Calculated properties

- gas-phase dissociative ionization e⁻ + NbF4(OtBu) → NbF3(OtBu)⁺ + F + 2 e⁻: r²SCAN-D4//ωB97X-D3(BJ) (remark: not checked against measurements) thermochemical threshold Eth(0 K) 12.14 eV
- monoclinic HfO2 (space group P21/c), C on O's site next to S on O's site, charge +2, on the O site with 3 Hf at 2.04 to 2.14 Å, atom: S with 1 C at 1.84 Å and 6 Hf at 2.41 to 3.35 Å, part of the defect: PBEsol ΔSCF on r²SCAN geometries (remark: such values missed their lab check, which had only other elements) S 2p core-level binding energy shift relative to substitutional S on the O site in charge state 0 1.71 eV
- Si0.5Ge0.5(100)-2×1 capped with one F per dimer atom, etch step F(g) → F (on the site's own Ge), with the surface's Ge-F parted, and Si-F formed (the first reaction of F• near the Ge-Si back bond of (*Si)GeF3; once the site has reacted with 2 F2), one Ge at the site coordinated before the step to F at 1.70, 1.74 and 1.75 Å and Si at 2.38 Å, 1.22 nm² simulation cell: r²SCAN+rVV10 (remark: this method missed its lab check on barriers; another bond may react more easily; no saddle was found; one random arrangement of the alloy; semilocal DFT tends to lower or remove radicals' barriers) transition-state energy relative to the initial state of the path 0.00 eV
- gaseous GeMe(NH2)3, name: triamino(methyl)germane: binary-encounter-Bethe (BEB) theory on Hartree-Fock orbitals with an ωB97M-V threshold (remark: this method missed its lab check) total electron-impact ionization cross section at the peak 13.7 Å²
- O vacancy decorated with NH near the interface of amorphous HfO2 on amorphous In2O3, a-HfO2 side of interface 1, d = 0.0 Å: TASK (remark: one site in one model; shallow levels aren't counted; the passivant doesn't stay bonded at the defect; the defect moves or rebonds away from this site; a nearby site is lower; a lower state of another sort isn't counted; includes a wider rearrangement of the stack; its depth differs with its charge) stable charge state at the VBM of amorphous In2O3 5 e
- Cu-doped Σ3 (112)[1-10] symmetric tilt grain boundary in bcc Ta, 0.80 nm² per solute atom: RPBE (remark: only its sign in r2SCAN was checked against measurements) effect of solute on work of separation, per solute atom, Rice-Wang (positive = cohesion-enhancing, negative = embrittling), ground-state solute site on either fracture surface -1.35 eV
- zinc oxide, Re on the Zn site, global-minimum configuration found for each charge state: DD-r²SCAN (remark: not checked against measurements) triple donor level (+3/+2) above Ev 2.25 eV, dε(+3/+2)/dP, referenced to the VBM -35 meV/GPa, d[EC − ε(+3/+2)]/dP 50 meV/GPa
- θ-Al2O3 (space group C2/m), Ga on Al's site next to Mg on Al's site, charge +1, spin 1, on the Al site with 4 O at a mean 1.77 Å and the Al site with 6 O at a mean 1.93 Å, about C1 symmetry, nucleus: O with 2 Al at 1.83 to 1.97 Å and 1 Mg at 2.10 Å, 3.18 Å from the atom with the most spin: HSE06 isotropic hyperfine interaction with the oxygen-17 nucleus -25.2 MHz, A_dip(¹⁷O) (A∥ = A_iso + 2A_dip) -60.8 MHz, e²qQ/h for ¹⁷O -13.8 MHz, EFG asymmetry (Vxx − Vyy)/Vzz 0.31, integrated spin magnetization in the atom's Voronoi volume 0.803 electrons, spin-up minus spin-down s occupation in the atom's PAW sphere 0.012 electrons
- ζ-niobium pentoxide, Ga on the Nb site: DD-RSH-CAM acceptor level (0/−1) above Ev 1.72 eV, acceptor level (0/−1) below Ec 3.09 eV
- alpha-quartz germanium dioxide (space group P3121, trigonal), pair made of a H interstitial defect and Hf on the Ge site, charge state 0, total spin 1/2, approximate point group C1: r²SCAN on HSE06 geometries (remark: this charge is never the stable one) total germanium spin population 0.44 electrons, total hydrogen spin population 0.02 electrons, total hafnium spin population 0.05 electrons, total oxygen spin population 0.49 electrons
- IGZO (space group P2/m, monoclinic), pair made of Zn on the Ga site and Hf on the In site, Ga and Zn ordered in rows, charge +1, spin 1/2, on the In site with 6 O at a mean 2.19 Å, about Cs symmetry, nucleus: In with 6 O at 2.15 to 2.25 Å, 3.14 Å from the atom with the most spin: DD-PBE0 on HSE06 geometries (remark: the isotropic part lacks core polarization) A_iso(¹¹⁵In) -12.5 MHz, b(¹¹⁵In) (A∥ = a + 2b) -0.43 MHz
- O interstitial defect in the vicinity of the orthorhombic HfO2(100)/a-SiO2 interface, 0.1 Å into the orthorhombic HfO2 from interface 1, bonded to 4 Hf at charge +1, bonded to 3 Hf at charge -2: HISS (remark: one site in one model; a metastable level in HSE06; the defect moves or rebonds away from this site; its depth differs with its charge; the same calculation in HSE06 missed its lab check) (0/-1) charge transition level above the VBM of orthorhombic HfO2 4.12 eV
- Nb on Mo's site beside O on Se's site in free-standing monolayer 2H-MoSe2: HSE06 (remark: such sites, shapes and spins missed their lab check) QB(Nb) at q = -1 1.68 e, nearest-neighbor O–Nb distance in charge state -1 2.05 Å, QB(O) at q = -1 -1.15 e
- bare Ru(0001), ordered monolayer of the phosphonic acid C7H9O3P (R-PO(OH)2 → RPO3H* + ½ H2, R = benzyl), 4.54 molecules per nm², 2 per cell: rev-vdW-DF2 average number of bonds anchoring the adsorbate to the surface 3 per molecule, mean bonding distance between oxygen in the molecule and ruthenium in the surface 2.24 Å
- SiH2CH3 adsorbed on the (010) surface of NiSi with mixed Ni/Si termination (lattice parameters b < a < c): rev-vdW-DF2 (remark: a bond is so stretched that an adsorbate may be little more than its pieces; some starts fell apart, so it may be short-lived) internal Si-H bond length of the adsorbate 1.71 Å
- 2L CdI2 with parallel AbC BcA stacking, stacking listed bottom to top, anions in uppercase: rev-vdW-DF2 (remark: not checked against measurements) Ev vs. top-surface vacuum level -6.406 eV, CBM vs. vacuum (top surface) -4.289 eV